DFT results

Q: What does PBEsol+DMFT give for TaW2NbP4 (P-6m2)?
A: The max. long-lived d moment (PM state) is 0.085 μ_B, the largest instantaneous d-shell magnetic moment is 1.716 μ_B and the mass enhancement m*/m is 1.023.

Q: What does PBEsol+DMFT give for A15 AlV3?
A: The max. long-lived d moment (PM state) is 0.444 μ_B, the largest instantaneous d-shell magnetic moment is 1.931 μ_B and the mass enhancement m*/m is 1.396.

Q: What does PBEsol+DMFT give for Fe2ILiO6 (R3)?
A: The max. long-lived d moment (PM state) is 4.703 μ_B and the largest instantaneous d-shell magnetic moment is 4.730 μ_B.

Task: estimate the PBEsol+DMFT result for Pt5Ru (Cmmm).
Answer: max. long-lived d moment (PM state) 0.459 μ_B, largest instantaneous d-shell magnetic moment 1.658 μ_B and mass enhancement m*/m 1.122

Task: estimate the PBEsol+DMFT result for MgNi (P4/mmm).
Answer: max. long-lived d moment (PM state) 0.062 μ_B, largest instantaneous d-shell magnetic moment 0.858 μ_B and mass enhancement m*/m 1.254

Task: estimate the PBEsol+DMFT result for 1T-VTe2 (P-3m1) (-4.5% biaxial strain in the (0001) plane, other dimensions held).
Answer: max. long-lived d moment (PM state) 0.797 μ_B, largest instantaneous d-shell magnetic moment 2.082 μ_B and mass enhancement m*/m 1.750

Q: What does PBEsol+DMFT give for CoGaMg (I4mm) (lattice fixed to that of MgRuGa)?
A: The max. long-lived d moment (PM state) is 0.485 μ_B, the largest instantaneous d-shell magnetic moment is 1.415 μ_B and the mass enhancement m*/m is 1.903.

Task: estimate the PBEsol+DMFT result for PtV (P4/nmm).
Answer: max. long-lived d moment (PM state) 0.248 μ_B, largest instantaneous d-shell magnetic moment 1.887 μ_B and mass enhancement m*/m 1.271

Q: What does PBEsol+DMFT give for Ir2NiSi6 (P-3m1)?
A: The max. long-lived d moment (PM state) is 0.019 μ_B, the largest instantaneous d-shell magnetic moment is 0.981 μ_B and the mass enhancement m*/m is 1.013.

Task: estimate the PBEsol+DMFT result for CdCu2S2Se2V (Fmm2).
Answer: max. long-lived d moment (PM state) 1.266 μ_B, largest instantaneous d-shell magnetic moment 2.091 μ_B and mass enhancement m*/m 2.260

Q: What does PBEsol+DMFT give for Cd2CuMgO4 (R3m)?
A: The max. long-lived d moment (PM state) is 0.930 μ_B and the largest instantaneous d-shell magnetic moment is 0.969 μ_B.

Task: estimate the PBEsol+DMFT result for S5SeV3 (P3m1).
Answer: max. long-lived d moment (PM state) 0.487 μ_B, largest instantaneous d-shell magnetic moment 1.828 μ_B and mass enhancement m*/m 1.490

Q: What does PBEsol+DMFT give for F6PdRu (R-3)?
A: The max. long-lived d moment (PM state) is 1.875 μ_B and the largest instantaneous d-shell magnetic moment is 2.086 μ_B.

Q: What does PBEsol+DMFT give for SnTi (I4/mmm)?
A: The max. long-lived d moment (PM state) is 0.259 μ_B, the largest instantaneous d-shell magnetic moment is 1.679 μ_B and the mass enhancement m*/m is 1.246.

Q: What does PBEsol+DMFT give for RhIn2 (I4/mcm)?
A: The max. long-lived d moment (PM state) is 0.039 μ_B, the largest instantaneous d-shell magnetic moment is 1.140 μ_B and the mass enhancement m*/m is 1.055.

Task: estimate the PBEsol+DMFT result for CoGaMn2 (F-43m) ((001) plane strained biaxially by +3.6%).
Answer: max. long-lived d moment (PM state) 3.298 μ_B and largest instantaneous d-shell magnetic moment 3.517 μ_B

Task: estimate the PBEsol+DMFT result for AlNb2 (I4/mcm).
Answer: max. long-lived d moment (PM state) 0.101 μ_B, largest instantaneous d-shell magnetic moment 1.762 μ_B and mass enhancement m*/m 1.124

Q: What does PBEsol+DMFT give for TaNbSi3C5 (P3m1) (at 4.5 GPa)?
A: The max. long-lived d moment (PM state) is 0.098 μ_B, the largest instantaneous d-shell magnetic moment is 1.626 μ_B and the mass enhancement m*/m is 1.026.

Q: What does PBEsol+DMFT give for Sc2TiN2 (Immm)?
A: The max. long-lived d moment (PM state) is 0.175 μ_B, the largest instantaneous d-shell magnetic moment is 1.475 μ_B and the mass enhancement m*/m is 1.138.

Task: estimate the PBEsol+DMFT result for LaRhAsO (P4/nmm).
Answer: max. long-lived d moment (PM state) 0.133 μ_B, largest instantaneous d-shell magnetic moment 1.206 μ_B and mass enhancement m*/m 1.138

Q: What does PBEsol+DMFT give for Nb2Pt3 (I4/mmm)?
A: The max. long-lived d moment (PM state) is 0.098 μ_B, the largest instantaneous d-shell magnetic moment is 1.716 μ_B and the mass enhancement m*/m is 1.062.

Q: What does PBEsol+DMFT give for C5NbSi2Ta2 (P3m1)?
A: The max. long-lived d moment (PM state) is 0.033 μ_B, the largest instantaneous d-shell magnetic moment is 1.609 μ_B and the mass enhancement m*/m is 1.012.

Task: estimate the PBEsol+DMFT result for HfMnRuRh (F-43m).
Answer: max. long-lived d moment (PM state) 3.875 μ_B and largest instantaneous d-shell magnetic moment 3.991 μ_B

Q: What does PBEsol+DMFT give for V2W (I4/mmm)?
A: The max. long-lived d moment (PM state) is 0.223 μ_B, the largest instantaneous d-shell magnetic moment is 1.849 μ_B and the mass enhancement m*/m is 1.212.

Task: estimate the PBEsol+DMFT result for Rh2AlSi2 (C2/m).
Answer: max. long-lived d moment (PM state) 0.031 μ_B, largest instantaneous d-shell magnetic moment 1.113 μ_B and mass enhancement m*/m 1.033

Task: estimate the PBEsol+DMFT result for CN3RuW3 (P-6m2).
Answer: max. long-lived d moment (PM state) 0.247 μ_B, largest instantaneous d-shell magnetic moment 1.647 μ_B and mass enhancement m*/m 1.133

Q: What does PBEsol+DMFT give for Br5ClK2V2 (Amm2) (lattice fixed to that of Rb2V2Br5Cl)?
A: The max. long-lived d moment (PM state) is 2.966 μ_B and the largest instantaneous d-shell magnetic moment is 3.048 μ_B.

Task: estimate the PBEsol+DMFT result for inverse Heusler Fe2NiSi.
Answer: max. long-lived d moment (PM state) 2.348 μ_B and largest instantaneous d-shell magnetic moment 2.608 μ_B

Q: What does PBEsol+DMFT give for CoMn2Sn (F-43m) (+2.4% uniaxial deformation along [111], cell otherwise fixed)?
A: The max. long-lived d moment (PM state) is 3.615 μ_B and the largest instantaneous d-shell magnetic moment is 3.754 μ_B.

Task: estimate the PBEsol+DMFT result for Sc4TiVPd6 (C2/m).
Answer: max. long-lived d moment (PM state) 3.327 μ_B and largest instantaneous d-shell magnetic moment 3.525 μ_B

Q: What does PBEsol+DMFT give for Al4HfTi2 (I4/mmm)?
A: The max. long-lived d moment (PM state) is 0.249 μ_B, the largest instantaneous d-shell magnetic moment is 1.664 μ_B and the mass enhancement m*/m is 1.183.

Q: What does PBEsol+DMFT give for InLi2O4Rh (P2/m)?
A: The max. long-lived d moment (PM state) is 0.056 μ_B and the largest instantaneous d-shell magnetic moment is 0.992 μ_B.